Calculations on BaCu₂O₂ (space group I4₁/amd) (temperature: 300) with Boltzmann equation in PET-MAD, on a structure that the potential relaxed and DFT didn't yield a relative coherence contribution to the lattice thermal conductivity at 300 K (BTE, machine-learned potential) of 12.85 %, a MLIP-BTE ratio of four-phonon to total scattering for heat-conducting modes at T = 300 K of 16.0 %, a mean free path above which phonons carry half of the heat at 300 K (Boltzmann transport, machine-learned potential) of 8.9 nm, a phonon thermal conductivity along a at 300 K from the BTE with MLIP force constants of 2.76 W m-1 K-1, a lattice thermal conductivity along the b axis at 300 K from the Boltzmann transport equation with a machine-learning potential of 2.76 W m-1 K-1 and a c-axis lattice thermal conductivity at 300 K from the Boltzmann transport equation with a machine-learned potential of 1.88 W m-1 K-1.
With r2SCAN+U, we obtain for the (11-21) surface of Ni4SiO7 (space group P63) (remark: may be polar) a specific surface energy of 1.37 J m-2.
Calculations on Ta3N (space group R-3c) with r²SCAN yield a mean atomic volume of 14.7 Å3/atom.
Calculations on CaRh₂O₄ (space group Pnma) with r²SCAN yield a mass per unit volume of 6.79 g/cm³, an energy above the convex hull of competing phases of -45 meV atom⁻¹ and an atomization energy per atom of 5.14 eV per atom.
Calculations on CsCl-type LiAg (space group Pm-3m) with r²SCAN yield a mass per unit volume of 6.12 g/cm³, an energy above the convex hull of competing phases of 8 meV atom⁻¹, an atomization energy per atom of 2.38 eV per atom and an electronic DOS g(E_F) of 0.28 per eV per atom. Experimentally, LiAg (Pm-3m) has a density of 5.99 g/cm³ (CsCl type).
With anisotropic Eliashberg theory in r2SCAN, we obtain for Ti₂Nb₃B₂ (space group Pmmn) (spin-orbit: if heavy) a superconducting transition temperature from anisotropic Eliashberg theory in r2SCAN, including any correction for spin-orbit coupling of 8.2 K.
With Boltzmann equation in r2SCAN+rVV10, we obtain for ZrIBr (space group R3m) (temperature: 300) an isotropic average of the lattice thermal conductivity tensor at 300 K (Boltzmann transport, r2SCAN meta-GGA) of 10.72 W m-1 K-1, a κ_lat along the lowest-conductivity axis (T = 300 K, BTE, r²SCAN) of 1.20 W m-1 K-1, a lattice thermal conductivity anisotropy ratio κ_max/κ_min at 300 K (BTE, r2SCAN) of 12.96, a r2SCAN Boltzmann-equation mean phonon linewidth relative to frequency at 300 K of 0.64 % and an off-diagonal fraction κ_OD/κ_L at 300 K (BTE, r2SCAN) of 0.17 %.
Calculations on CuB4As3S2 (space group I-4m2) (temperature: 300) with Boltzmann equation in r2SCAN yield an isotropic average of the lattice thermal conductivity tensor at 300 K (Boltzmann transport, r2SCAN meta-GGA) of 25.07 W m-1 K-1, a lattice thermal conductivity along the least conductive direction at 300 K (r2SCAN) of 10.77 W m-1 K-1, a ratio of the largest to the smallest principal lattice thermal conductivity at 300 K calculated with r2SCAN of 3, a mean phonon Γ/ω (r2SCAN, 300 K) of 0.8 % and an off-diagonal fraction κ_OD/κ_L at 300 K (BTE, r2SCAN) of 0.80 %.
With r²SCAN, we obtain for the (001) surface plane of Nb₂Ni (space group Fmmm) (spin-paired calculation) a specific surface energy of 2.44 J m-2.
With r²SCAN, we obtain for CsNbWTe₄ (space group Pbcm) (temperature: 300) a c-axis κ_lat at 300 K from first-principles Boltzmann transport (r²SCAN) of 2.64 W m-1 K-1.
Calculations on Hf₃NbB₂BiS (space group P3m1) with r²SCAN yield a formation energy from the elements of -0.86 eV per atom.
With HSE06, we obtain for Ba₄Ga₆O₁₂Te (space group I4̄3m) (temperature: 300) a component of the lattice thermal conductivity tensor along c at 300 K (DFT-HSE06, BTE) of 1.52 W m-1 K-1.
Calculations on CaAgI₃ (space group C2/m) with r²SCAN yield a formation energy from the elements of -1.23 eV per atom.
Calculations on LiMg₅Sn₅VN₁₂ (space group Pc) with r²SCAN yield a mean atomic volume of 13.5 Å3/atom.
With HSE06, on the structure from r2SCAN+U, of the electrons alone, at long wavelengths, we obtain for bismuth nickel oxide (BiNiO₃) (space group P1̄) a real part of the refractive index of 2.586 and a birefringence Δn of 0.175.
With r²SCAN, we obtain for Ca₂YCu₂Si₂Se (space group R3̄m) a calculated band gap of 0.00 eV.